Calculated properties

r2SCAN meta-GGA predicts that gallium monoselenide (space group P-3m1, no. 164) (element: Ga) has an avg. screening shift (Ga 2p3/2) of 0.86 eV.